Computed values

CuIn2AsSe2 [I-4m2], under biaxial strain of +3% in the (001) plane, other dimensions fixed by MACE-MPA-0 (machine-learned potential) -> strain energy 15.28 meV/atom, direction-averaged in-plane stress σ_ip (positive for tension) 2.856 GPa
Ba2La4SO7 [R3m], ε_biax = +3% in the (0001) plane by r2SCAN+SOC -> strain energy 17.42 meV/atom, direction-averaged in-plane stress σ_ip (positive for tension) 4.166 GPa
post-perovskite magnesium metagermanate [Cmcm], ε_[010] = +0.75%, uniaxial by DFT (r2SCAN) -> strain energy 0.529 meV/atom, uniaxial stress (tension positive) 2.485 GPa
CoAlGe [P4/nmm], ε_biax = -1% in the (110) plane by PET-OMat-S (machine-learned potential) -> strain energy 2.199 meV/atom, direction-averaged in-plane stress σ_ip (positive for tension) -2.539 GPa
HfSeH2 [R-3m], -3% biaxial strain in the (0001) plane, other dimensions held by r2SCAN+rVV10 -> strain energy 20.66 meV/atom, direction-averaged in-plane stress σ_ip (positive for tension) -9.150 GPa
AgSn2 [Fm-3m], ε_biax = +1.6% in the (111) plane by hybrid DFT (HSE06) (remark: doubtful) -> strain energy 0.453 meV/atom
KNaCu2Se2 [P-3m1], under biaxial strain of -3% in the (0001) plane, other dimensions fixed by PET-OMAD-S+D3(BJ) (machine-learned potential) -> strain energy 23.53 meV/atom, direction-averaged in-plane stress σ_ip (positive for tension) -6.852 GPa
Nb4VCrC2N4 [Cm], ε_biax = -3% in the (100) plane by PET-OMAD-S (machine-learned potential) -> strain energy 39.86 meV/atom, direction-averaged in-plane stress σ_ip (positive for tension) -21.97 GPa
Al3BN2P2 [P-4m2], ε_biax = +2.4% in the (001) plane by PET-OMat-S+D3(BJ) (machine-learned potential) -> strain energy 8.595 meV/atom, direction-averaged in-plane stress σ_ip (positive for tension) 4.401 GPa
sphalerite (zinc sulfide), [110]–[001] shear strain: +4.5% by BLYP+D3(BJ) -> strain energy 5.898 meV/atom, τ_shear 2.153 GPa
ZrSiO4 [I41/amd], +1.5% biaxial strain in the (110) plane by rigid-ion Morse (force field) -> strain energy 5.247 meV/atom, direction-averaged in-plane stress σ_ip (positive for tension) 5.036 GPa
BaAg2TiF8 [P2/m], ε_biax = -1.5% in the (100) plane by PBEsol+U -> strain energy 2.167 meV/atom, direction-averaged in-plane stress σ_ip (positive for tension) -1.494 GPa
Zn4SeSPo2 [I-4], +3% uniaxial strain along [110] by DFT (r2SCAN) -> strain energy 4.539 meV/atom, uniaxial stress (tension positive) 1.846 GPa
CsKAg2O4 [C2], ε_biax = -3% in the (001) plane by DFT (PBEsol) -> strain energy 5.435 meV/atom, direction-averaged in-plane stress σ_ip (positive for tension) -1.418 GPa
CaBi2O6 [P-31m], ε_biax = -1% in the (0001) plane by MACE-MPA-0 (machine-learned potential) -> strain energy 2.234 meV/atom, direction-averaged in-plane stress σ_ip (positive for tension) -2.338 GPa
GeSi6C [R3m], ε_[1-100] = +1.6%, uniaxial by PET-OMat-S (machine-learned potential) -> strain energy 1.975 meV/atom, uniaxial stress (tension positive) 2.205 GPa